formula	space group	case	method	result
monoclinic F<sub>4</sub>H<sub>2</sub>Hg	C2/m	P = 1.5 GPa	HSE06+D3	average volume per atom 11.2 Å³ per atom
cubic Al<sub>2</sub>MoNi	Fm-3m	-	r²SCAN	average volume per atom 13.4 Å³ per atom
rhombohedral MgSn<sub>2</sub>	R-3m	-	LDA	average volume per atom 26.2 Å³ per atom
CaCoPtO6	P312	-	r²SCAN	E<sub>form</sub> -1.29 eV atom⁻¹